Relaxed structures from a DFT study of atomic H adsorbed on Al-terminated Al3Ta(110) precovered with 4.3 C2H5 per nm²

They can include metastable forms and reference structures, such as a clean host or a free molecule. Learned potentials proposed many of the starting structures, and made any amorphous part.

A slab (Al66C12H31Ta18), relaxed in rev-vdW-DF2 with the first 48 atoms held:
127
Lattice="10.8783 0 0 -2.7196 12.8247 0 0 0 25" pbc="T T F"
Al 1.36 2.138 6
Al 4.079 2.138 6
Al 6.799 2.138 6
Al 9.518 2.138 6
Al -1.36 6.412 6
Al 1.36 6.412 6
Al 4.079 6.412 6
Al 6.799 6.412 6
Al -1.36 10.687 6
Al 1.36 10.687 6
Al 4.079 10.687 6
Al 6.799 10.687 6
Al 0 0 7.36
Ta 2.72 0 7.36
Al 5.439 0 7.36
Ta 8.159 0 7.36
Ta 0 4.275 7.36
Al 2.72 4.275 7.36
Ta 5.439 4.275 7.36
Al 8.159 4.275 7.36
Al 0 8.55 7.36
Ta 2.72 8.55 7.36
Al 5.439 8.55 7.36
Ta 8.159 8.55 7.36
Al 1.36 2.138 8.72
Al 4.079 2.138 8.72
Al 6.799 2.138 8.72
Al 9.518 2.138 8.72
Al -1.36 6.412 8.72
Al 1.36 6.412 8.72
Al 4.079 6.412 8.72
Al 6.799 6.412 8.72
Al -1.36 10.687 8.72
Al 1.36 10.687 8.72
Al 4.079 10.687 8.72
Al 6.799 10.687 8.72
Ta 0 0 10.079
Al 2.72 0 10.079
Ta 5.439 0 10.079
Al 8.159 0 10.079
Al 0 4.275 10.079
Ta 2.72 4.275 10.079
Al 5.439 4.275 10.079
Ta 8.159 4.275 10.079
Ta 0 8.55 10.079
Al 2.72 8.55 10.079
Ta 5.439 8.55 10.079
Al 8.159 8.55 10.079
Al 1.378 2.135 11.357
Al 6.811 2.133 11.369
Al 1.358 6.414 11.371
Al 6.802 6.415 11.368
Al 1.346 10.686 11.364
Al 6.781 10.689 11.368
Al 4.093 2.137 11.501
Al 9.537 2.137 11.499
Al -1.358 6.413 11.498
Al 4.082 6.419 11.493
Al -1.373 10.685 11.491
Al 4.059 10.691 11.498
Ta 0.066 4.281 12.746
Ta 5.507 4.281 12.736
Ta 2.654 8.553 12.739
Ta 8.098 8.557 12.739
Ta 5.434 12.82 12.739
Ta 2.713 0.008 12.787
Al 5.448 0.002 13.024
Al 2.798 4.296 13.009
Al 8.24 4.282 13.033
Al -0.075 8.542 13.012
Al 5.364 8.546 13.016
Al 8.133 12.8 12.977
Al 1.344 2.145 13.919
Al 6.846 2.137 13.956
Al 1.363 6.422 13.959
Al 6.803 6.419 13.951
Al 1.347 10.675 13.955
Al 6.765 10.68 13.962
Al 4.177 2.252 14.33
Al -1.395 10.656 14.344
Al 9.536 2.125 14.356
Al -1.357 6.416 14.377
Al 4.088 6.417 14.37
Al 4.048 10.666 14.355
H 2.531 0.711 14.51
C 3.927 2.243 16.326
C 9.497 2.1 16.377
C 4.064 6.449 16.388
C 9.491 6.43 16.394
C -1.318 10.699 16.36
C 4.11 10.69 16.375
H 1.887 1.464 16.581
H 1.994 3.245 16.603
H 0.534 11.839 16.646
H 10.051 1.195 16.693
H 4.437 1.332 16.694
H 7.494 1.261 16.703
H 10.094 2.963 16.721
H 4.528 3.096 16.691
H -0.929 5.48 16.726
H 4.522 5.505 16.734
H -0.7 7.232 16.724
H 4.752 7.255 16.704
H 2.221 7.594 16.71
H 7.644 7.564 16.728
H -1.771 9.757 16.716
H 3.59 9.778 16.719
H 6.131 9.92 16.743
H 0.755 10.075 16.723
H -2.001 11.508 16.685
H 3.483 11.543 16.699
H 6.034 11.696 16.688
H 7.553 3.04 16.765
H 1.991 5.833 16.772
H 7.422 5.801 16.767
C 2.511 2.318 16.905
C 8.109 2.121 17.026
C 2.69 6.649 17.036
C 8.116 6.616 17.042
C 5.499 10.786 17.013
C 0.066 10.899 16.986
H 2.502 2.294 18.009
H 8.157 2.081 18.128
H 8.164 6.629 18.145
H 2.74 6.675 18.138
H 5.459 10.815 18.115
H 0.032 10.936 18.089

A slab (Al66C12H31Ta18), relaxed in rev-vdW-DF2 with the first 48 atoms held:
127
Lattice="10.8783 0 0 -2.7196 12.8247 0 0 0 25" pbc="T T F"
Al 1.36 2.138 6
Al 4.079 2.138 6
Al 6.799 2.138 6
Al 9.518 2.138 6
Al -1.36 6.412 6
Al 1.36 6.412 6
Al 4.079 6.412 6
Al 6.799 6.412 6
Al -1.36 10.687 6
Al 1.36 10.687 6
Al 4.079 10.687 6
Al 6.799 10.687 6
Al 0 0 7.36
Ta 2.72 0 7.36
Al 5.439 0 7.36
Ta 8.159 0 7.36
Ta 0 4.275 7.36
Al 2.72 4.275 7.36
Ta 5.439 4.275 7.36
Al 8.159 4.275 7.36
Al 0 8.55 7.36
Ta 2.72 8.55 7.36
Al 5.439 8.55 7.36
Ta 8.159 8.55 7.36
Al 1.36 2.138 8.72
Al 4.079 2.138 8.72
Al 6.799 2.138 8.72
Al 9.518 2.138 8.72
Al -1.36 6.412 8.72
Al 1.36 6.412 8.72
Al 4.079 6.412 8.72
Al 6.799 6.412 8.72
Al -1.36 10.687 8.72
Al 1.36 10.687 8.72
Al 4.079 10.687 8.72
Al 6.799 10.687 8.72
Ta 0 0 10.079
Al 2.72 0 10.079
Ta 5.439 0 10.079
Al 8.159 0 10.079
Al 0 4.275 10.079
Ta 2.72 4.275 10.079
Al 5.439 4.275 10.079
Ta 8.159 4.275 10.079
Ta 0 8.55 10.079
Al 2.72 8.55 10.079
Ta 5.439 8.55 10.079
Al 8.159 8.55 10.079
Al 1.373 2.132 11.366
Al 6.818 2.133 11.366
Al 1.362 6.412 11.36
Al 6.795 6.412 11.37
Al 1.34 10.693 11.363
Al 6.777 10.69 11.367
Al 4.098 2.13 11.493
Al 9.538 2.133 11.498
Al -1.359 6.412 11.5
Al 4.076 6.41 11.496
Al -1.382 10.691 11.495
Al 4.058 10.694 11.493
Ta 8.155 -0.001 12.741
Ta 0.062 4.262 12.744
Ta 5.503 4.264 12.737
Ta 8.085 8.558 12.735
Ta 0.001 12.823 12.745
Ta 2.648 8.545 12.783
Al 5.439 0.006 13.006
Al 10.876 0 13.012
Al 2.792 4.269 13.007
Al 8.237 4.285 13.031
Al 5.37 8.546 13.018
Al -0.103 8.572 12.989
Al 1.297 6.403 13.914
Al 6.809 6.417 13.948
Al 1.394 2.13 13.962
Al 6.838 2.133 13.957
Al 1.312 10.707 13.957
Al 6.764 10.69 13.959
Al 4.121 2.162 14.344
Al 4.141 6.317 14.338
Al 4.041 10.667 14.339
Al 9.56 2.168 14.356
Al 9.492 6.455 14.38
Al -1.407 10.668 14.35
H 2.504 7.809 14.497
C 3.892 6.264 16.333
C 4.115 2.045 16.362
C 9.541 2.069 16.374
C 9.45 6.425 16.397
C -1.366 10.69 16.37
C 4.025 10.723 16.358
H 4.625 1.099 16.628
H 4.289 5.277 16.634
H 1.773 5.733 16.566
H 10.054 1.131 16.657
H 2.083 1.279 16.675
H 7.508 1.305 16.688
H 4.757 2.858 16.742
H 10.178 2.893 16.744
H -0.992 5.46 16.713
H 4.598 7.011 16.745
H -0.724 7.206 16.743
H 2.101 7.481 16.694
H 7.623 7.59 16.737
H -1.942 9.812 16.713
H 0.607 9.794 16.718
H 3.475 9.828 16.698
H -1.935 11.581 16.698
H 0.616 11.575 16.69
H 3.415 11.595 16.662
H 5.968 11.682 16.706
H 2.213 3.05 16.8
H 7.637 3.078 16.79
H 7.37 5.83 16.765
H 6.019 9.906 16.776
C 2.501 6.481 16.935
C 2.734 2.102 17.023
C 8.157 2.133 17.028
C 8.078 6.632 17.046
C 0.029 10.693 17.003
C 5.403 10.789 17.026
H 2.497 6.396 18.035
H 2.787 2.019 18.123
H 8.206 2.065 18.129
H 8.127 6.636 18.148
H -0.005 10.708 18.106
H 5.337 10.828 18.127

A slab (Al66C12H31Ta18), relaxed in rev-vdW-DF2 with the first 48 atoms held:
127
Lattice="10.8783 0 0 -2.7196 12.8247 0 0 0 25" pbc="T T F"
Al 1.36 2.138 6
Al 4.079 2.138 6
Al 6.799 2.138 6
Al 9.518 2.138 6
Al -1.36 6.412 6
Al 1.36 6.412 6
Al 4.079 6.412 6
Al 6.799 6.412 6
Al -1.36 10.687 6
Al 1.36 10.687 6
Al 4.079 10.687 6
Al 6.799 10.687 6
Al 0 0 7.36
Ta 2.72 0 7.36
Al 5.439 0 7.36
Ta 8.159 0 7.36
Ta 0 4.275 7.36
Al 2.72 4.275 7.36
Ta 5.439 4.275 7.36
Al 8.159 4.275 7.36
Al 0 8.55 7.36
Ta 2.72 8.55 7.36
Al 5.439 8.55 7.36
Ta 8.159 8.55 7.36
Al 1.36 2.138 8.72
Al 4.079 2.138 8.72
Al 6.799 2.138 8.72
Al 9.518 2.138 8.72
Al -1.36 6.412 8.72
Al 1.36 6.412 8.72
Al 4.079 6.412 8.72
Al 6.799 6.412 8.72
Al -1.36 10.687 8.72
Al 1.36 10.687 8.72
Al 4.079 10.687 8.72
Al 6.799 10.687 8.72
Ta 0 0 10.079
Al 2.72 0 10.079
Ta 5.439 0 10.079
Al 8.159 0 10.079
Al 0 4.275 10.079
Ta 2.72 4.275 10.079
Al 5.439 4.275 10.079
Ta 8.159 4.275 10.079
Ta 0 8.55 10.079
Al 2.72 8.55 10.079
Ta 5.439 8.55 10.079
Al 8.159 8.55 10.079
Al 4.098 2.143 11.361
Al 9.543 2.139 11.37
Al 1.344 6.407 11.368
Al 6.78 6.409 11.367
Al 1.358 10.688 11.36
Al 6.801 10.688 11.37
Al 1.381 2.141 11.495
Al 6.822 2.143 11.493
Al 4.06 6.41 11.498
Al 9.501 6.404 11.495
Al -1.358 10.685 11.492
Al 4.078 10.686 11.498
Ta 8.232 0.008 12.734
Ta 0.005 4.274 12.749
Ta 5.439 4.271 12.745
Ta 2.654 8.54 12.748
Ta 8.091 8.542 12.731
Ta 0.073 12.816 12.783
Al 5.541 0.017 12.979
Al 2.72 4.278 13.016
Al 8.162 4.28 13.027
Al -0.076 8.548 12.988
Al 5.358 8.559 13.027
Al -2.65 12.814 13.018
Al 1.407 10.675 13.917
Al 6.774 10.687 13.95
Al 9.556 2.137 13.963
Al 4.128 2.155 13.954
Al 1.316 6.411 13.964
Al 6.763 6.417 13.957
Al 1.402 2.096 14.343
Al 6.85 2.108 14.347
Al 9.471 6.469 14.347
Al -1.438 10.578 14.329
Al 4.045 6.44 14.352
Al 4.102 10.725 14.374
H 0.269 12.115 14.515
C -1.223 10.574 16.33
C 1.396 2.026 16.362
C 6.734 2.136 16.365
C 4.039 6.325 16.367
C 9.509 6.444 16.37
C 4.053 10.751 16.39
H 10.746 0.47 16.613
H 4.603 2.605 16.6
H -0.177 4.624 16.606
H 4.624 5.432 16.647
H -0.417 9.87 16.605
H -0.88 11.575 16.644
H 4.968 0.861 16.653
H 2.238 1.38 16.666
H 10.103 2.123 16.695
H 7.083 3.132 16.691
H 8.959 4.362 16.74
H 2.094 5.391 16.737
H 8.553 6.861 16.734
H -0.591 7.167 16.681
H 2.049 7.168 16.749
H 4.615 7.2 16.726
H 2.264 9.537 16.742
H 4.769 9.987 16.747
H 1.946 11.284 16.701
H 4.466 11.727 16.7
H 7.463 1.403 16.753
H 1.616 3.034 16.756
H 7.996 9.2 16.753
C 5.344 1.857 16.944
H 7.551 10.913 16.863
C 0.091 1.491 16.964
C 9.768 5.069 16.986
C 2.66 6.291 17.031
C 2.678 10.52 17.023
C 8.363 10.191 17.064
H 5.327 1.897 18.047
H 0.119 1.459 18.067
H -1.035 5.109 18.086
H 2.716 6.285 18.134
H 2.704 10.56 18.125
H 8.5 10.162 18.159

A slab (Al66C12H31Ta18), relaxed in rev-vdW-DF2 with the first 48 atoms held:
127
Lattice="10.8783 0 0 -2.7196 12.8247 0 0 0 25" pbc="T T F"
Al 1.36 2.138 6
Al 4.079 2.138 6
Al 6.799 2.138 6
Al 9.518 2.138 6
Al -1.36 6.412 6
Al 1.36 6.412 6
Al 4.079 6.412 6
Al 6.799 6.412 6
Al -1.36 10.687 6
Al 1.36 10.687 6
Al 4.079 10.687 6
Al 6.799 10.687 6
Al 0 0 7.36
Ta 2.72 0 7.36
Al 5.439 0 7.36
Ta 8.159 0 7.36
Ta 0 4.275 7.36
Al 2.72 4.275 7.36
Ta 5.439 4.275 7.36
Al 8.159 4.275 7.36
Al 0 8.55 7.36
Ta 2.72 8.55 7.36
Al 5.439 8.55 7.36
Ta 8.159 8.55 7.36
Al 1.36 2.138 8.72
Al 4.079 2.138 8.72
Al 6.799 2.138 8.72
Al 9.518 2.138 8.72
Al -1.36 6.412 8.72
Al 1.36 6.412 8.72
Al 4.079 6.412 8.72
Al 6.799 6.412 8.72
Al -1.36 10.687 8.72
Al 1.36 10.687 8.72
Al 4.079 10.687 8.72
Al 6.799 10.687 8.72
Ta 0 0 10.079
Al 2.72 0 10.079
Ta 5.439 0 10.079
Al 8.159 0 10.079
Al 0 4.275 10.079
Ta 2.72 4.275 10.079
Al 5.439 4.275 10.079
Ta 8.159 4.275 10.079
Ta 0 8.55 10.079
Al 2.72 8.55 10.079
Ta 5.439 8.55 10.079
Al 8.159 8.55 10.079
Al 4.098 2.138 11.367
Al 9.537 2.137 11.367
Al 1.347 6.409 11.356
Al 6.777 6.409 11.367
Al 1.357 10.691 11.368
Al 6.793 10.686 11.371
Al 1.375 2.136 11.491
Al 6.818 2.139 11.493
Al 4.058 6.409 11.495
Al 9.503 6.409 11.5
Al -1.366 10.689 11.493
Al 4.075 10.691 11.491
Ta 2.782 0.002 12.741
Ta 8.217 0 12.737
Ta 5.439 4.267 12.743
Ta 8.085 8.55 12.737
Ta -0.001 4.263 12.75
Ta 2.649 8.539 12.785
Al 2.716 4.263 13.002
Al 8.16 4.275 13.022
Al -0.102 8.588 12.992
Al 5.37 8.563 13.016
Al -2.648 12.817 13.015
Al 2.794 12.821 13.011
Al 1.258 6.402 13.916
Al 4.11 2.134 13.958
Al 9.547 2.132 13.96
Al 6.774 6.419 13.954
Al 1.345 10.706 13.956
Al 6.797 10.691 13.955
Al 6.84 2.091 14.347
Al 4.103 6.341 14.317
Al 1.399 2.089 14.354
Al 9.457 6.475 14.356
Al -1.373 10.693 14.371
Al 4.076 10.69 14.362
H 2.508 7.782 14.492
C 3.846 6.213 16.31
C 1.355 2.144 16.372
C 6.792 2.147 16.368
C 9.415 6.377 16.374
C -1.342 10.664 16.388
C 4.073 10.674 16.379
H 1.712 5.742 16.525
H 4.211 5.204 16.574
H 4.971 0.983 16.75
H 2.002 1.323 16.729
H 7.486 1.368 16.73
H 4.7 2.739 16.671
H 10.178 2.855 16.679
H 1.846 3.085 16.684
H 7.226 3.118 16.671
H -1.032 5.401 16.662
H 7.332 5.787 16.732
H 4.576 6.921 16.749
H -0.753 7.144 16.738
H 2.094 7.474 16.707
H -1.811 9.713 16.701
H 3.654 9.699 16.688
H 0.723 10.001 16.728
H 3.351 11.44 16.719
H -2.015 11.468 16.739
H 0.519 11.768 16.738
H 5.872 11.875 16.741
H 10.349 1.085 16.754
H 7.597 7.545 16.753
H 6.162 10.122 16.77
C 2.463 6.455 16.917
C -0.034 2.038 17.012
C 5.412 1.962 17.006
C 8.046 6.576 17.032
C 0.04 10.817 17.03
C 5.434 10.908 17.044
H 2.454 6.335 18.014
H 5.444 2.021 18.108
H 0.002 2.091 18.114
H 8.1 6.548 18.134
H 0 10.801 18.133
H 5.372 10.91 18.146

A slab (Al66C12H30Ta18), relaxed in rev-vdW-DF2 with the first 48 atoms held:
126
Lattice="10.8783 0 0 -2.7196 12.8247 0 0 0 25" pbc="T T F"
Al 1.36 2.138 6
Al 4.079 2.138 6
Al 6.799 2.138 6
Al 9.518 2.138 6
Al -1.36 6.412 6
Al 1.36 6.412 6
Al 4.079 6.412 6
Al 6.799 6.412 6
Al -1.36 10.687 6
Al 1.36 10.687 6
Al 4.079 10.687 6
Al 6.799 10.687 6
Al 0 0 7.36
Ta 2.72 0 7.36
Al 5.439 0 7.36
Ta 8.159 0 7.36
Ta 0 4.275 7.36
Al 2.72 4.275 7.36
Ta 5.439 4.275 7.36
Al 8.159 4.275 7.36
Al 0 8.55 7.36
Ta 2.72 8.55 7.36
Al 5.439 8.55 7.36
Ta 8.159 8.55 7.36
Al 1.36 2.138 8.72
Al 4.079 2.138 8.72
Al 6.799 2.138 8.72
Al 9.518 2.138 8.72
Al -1.36 6.412 8.72
Al 1.36 6.412 8.72
Al 4.079 6.412 8.72
Al 6.799 6.412 8.72
Al -1.36 10.687 8.72
Al 1.36 10.687 8.72
Al 4.079 10.687 8.72
Al 6.799 10.687 8.72
Ta 0 0 10.079
Al 2.72 0 10.079
Ta 5.439 0 10.079
Al 8.159 0 10.079
Al 0 4.275 10.079
Ta 2.72 4.275 10.079
Al 5.439 4.275 10.079
Ta 8.159 4.275 10.079
Ta 0 8.55 10.079
Al 2.72 8.55 10.079
Ta 5.439 8.55 10.079
Al 8.159 8.55 10.079
Al 4.098 2.14 11.365
Al 9.537 2.14 11.365
Al 1.342 6.409 11.365
Al 6.782 6.409 11.365
Al 1.359 10.687 11.369
Al 6.798 10.687 11.368
Al 1.378 2.141 11.494
Al 6.817 2.141 11.494
Al 4.062 6.409 11.493
Al 9.501 6.41 11.493
Al -1.361 10.688 11.492
Al 4.079 10.688 11.492
Ta 2.784 0.004 12.741
Ta 8.223 0.004 12.741
Ta 0 4.276 12.745
Ta 5.439 4.276 12.746
Ta 2.655 8.546 12.742
Ta 8.095 8.547 12.742
Al 2.718 4.279 13.011
Al 8.158 4.279 13.012
Al -0.077 8.564 13.015
Al 5.363 8.563 13.015
Al -2.643 12.819 13.016
Al 2.796 12.819 13.017
Al 4.112 2.139 13.955
Al 9.551 2.139 13.955
Al 1.318 6.418 13.956
Al 6.757 6.418 13.956
Al 1.365 10.69 13.952
Al 6.804 10.69 13.952
Al 1.402 2.102 14.344
Al 6.841 2.101 14.344
Al 4.038 6.448 14.341
Al 9.477 6.449 14.341
Al -1.359 10.69 14.365
Al 4.08 10.688 14.364
C 1.364 2.175 16.364
C 6.804 2.163 16.364
C 3.992 6.34 16.359
C 9.433 6.354 16.359
C -1.321 10.676 16.382
C 4.123 10.658 16.382
H -1.041 5.367 16.645
H 4.405 5.354 16.637
H 2.042 1.384 16.73
H 7.493 1.379 16.725
H 4.72 2.779 16.681
H 10.167 2.82 16.675
H 1.822 3.139 16.654
H 7.25 3.132 16.661
H 1.896 5.789 16.707
H 7.333 5.824 16.713
H -0.714 7.102 16.721
H 4.717 7.09 16.727
H 2.198 7.541 16.748
H 7.649 7.574 16.738
H -1.722 9.698 16.702
H 3.704 9.685 16.694
H 6.214 10.099 16.746
H -2.054 11.433 16.72
H 3.406 11.426 16.729
H 0.46 11.91 16.716
H 5.929 11.853 16.726
H 4.973 1.02 16.759
H 10.397 1.058 16.766
H 0.779 10.162 16.759
C -0.016 2.029 17.012
C 5.426 1.994 17.012
C 2.627 6.559 17.016
C 8.07 6.592 17.016
C 0.041 10.939 17.032
C 5.492 10.886 17.03
H 0.025 2.095 18.113
H 5.467 2.052 18.113
H 2.677 6.517 18.118
H 8.12 6.559 18.118
H 5.444 10.885 18.133
H -0.011 10.95 18.134
